tetragonal ordered CdS0.8Se0.2 (space group I4/m, #87), -2% uniaxial strain along [001] by DFT-HSE06 => photon energy at which the absorption coefficient reaches 10 μm⁻¹ 3.218 eV, optical reflectance for 589 nm light 24.59 %, refractive index at a wavelength of 589 nm 2.967, extinction coefficient κ (λ = 589 nm) 0.004, refractive index at a wavelength of 193 nm 1.639, extinction coefficient κ (λ = 193 nm) 2.034
RuCu3Al6 (space group P3m1) by LAK (remark: doubtful: the cell isn't fully relaxed) => ΔH_f -0.33 eV/atom
tetragonal CaP2O4 (space group I4/mmm, #139) by SevenNet-0 (machine-learned potential) => ΔH_f -1.61 eV/atom
CBrN (space group P4/nmm) by r²SCAN+D3(BJ) => computed E_g 5.43 eV
tetragonal TiNb9 (space group P4/mmm, #123) by DFT-PBEsol => atomic volume 17.4 Å³/atom
triclinic KGaBr6 (space group P1, #1), -2% uniaxial strain along [001] by DFT-r2SCAN => atomic volume 37.5 Å³/atom
monoclinic Cd4SnSiO8 (space group P2/m, #10) by LAK => ΔH_f -1.79 eV/atom
tetragonal Ni5SnSb (space group P4/mmm, #123) by DFT-PBEsol => average DOS within approximately ±0.2 eV of the Fermi level 0.521 states/eV per atom
tetragonal CuPS3 (space group P42/mnm, #136), at 3 GPa by DFT (LDA) (remark: doubtful: the result may have an error that comes from the set-up or the analysis) => electron effective mass m* 4.96 m₀
trigonal CsCrTeO6 (space group P312, #149), at 5 GPa by DFT-r2SCAN => highest spin magnetic moment among all atomic sites 1.171 Bohr magnetons
orthorhombic MnAg5 (space group Cmmm, #65) by LAK => computed E_g 0.00 eV
monoclinic Hf2TiSe6 (space group C2/m, #12), +0.5% uniaxial strain along [010] by HSE06+D3 => atomic volume 24.6 Å³/atom
trigonal Sc6O (space group P-31m, #162) by DFT-r2SCAN => computed E_g 0.00 eV
tetragonal Ca2LiGe3Al4 (space group P-4m2, #115) by rVV10+SOC (remark: doubtful: it includes the strain energy of another functional's geometry) => ΔH_f -0.24 eV/atom
tetragonal K2GeBr6 (space group I4/m, #87) by DFT (LDA) => atomic volume 27.6 Å³/atom
orthorhombic V4Pd (space group Fmmm, #69), at 12 GPa by DFT-r2SCAN => a 3.037 Å, b 4.205 Å, unit-cell edge length c 20.13 Å, D_calc 8.016 g/cm3, ⟨d_NN⟩ 2.482 Å, shortest center-to-vertex distance in the V coordination polyhedron 2.455 Å